Computed values

formula	space group	system	theory	remark	result
In2GaAl3P6	Cm	-	LDA	-	volume per atom 21.6 A^3/atom
AsAlN₂	P3m1	-	PBEsol	-	volume per atom 13.7 A^3/atom
Hg₂Zn₂TeSe₃	Fmm2	-	Stillinger-Weber (force field)	-	volume per atom 26.7 A^3/atom
MnCoPtNi	Pmmm	-	vdW-DF2	without LO-TO splitting	highest optical phonon frequency at Γ 214 cm⁻¹
Ru2Al3	I4/mmm	-	LDA	doubtful	DOS within ~0.2 eV of EF 0.291 states/eV per atom
ordered MgS₀.₅Se₀.₅	R3̄m	(112̄0) plane strained biaxially by +2.4%	mBJ	doubtful	effective mass of electrons 0.36 mₑ
CuAuO₂	R3̄m	-	PBEsol	doubtful: the run may have ended in a false, metastable or unconverged electronic or spin state	total magnetic moment per atom 0.00 Bohr magnetons per atom
Mg2GeSiN4	I-4	-	PBEsol	-	length of lattice vector a 4.653 Å; cell length c 8.250 Å; ρ 3.818 g/cm3; average nearest-neighbour interatomic distance 1.855 Å; shortest N nearest-neighbour distance 1.758 Å; longest N bond length in the first coordination shell 2.096 Å